We ran DFT (PBEsol) on La_{Y}^{0} (site 1 of 2) in InY3La12 (No. 123) (32-site supercell, all Δμ = 0 relative to the elemental phases) and found that its energy of formation is -0.04 eV.

We ran hybrid DFT (HSE06) on TiCuTlSe3 (No. 11) and found that its onset of the high-absorption region (α ≥ 10/μm) is 1.802 eV, its optical reflectivity at a wavelength of 589 nm is 37.87 %, its 589 nm refractive index is 3.918, its absorption index k at 589 nm is 1.018, its 193 nm refractive index is 1.695 and its absorption index k at 193 nm is 1.881.

We ran hybrid DFT (HSE06) on the (001) surface of SrCuO4 (P-1) (6.1 Å film) and found that its IP is 5.21 eV.

When UNaK2Cl6 (No. 225) is calculated with OFR2 (remark: doubtful), the hole effective mass (harmonic mean over directions) is 8.942 mₑ.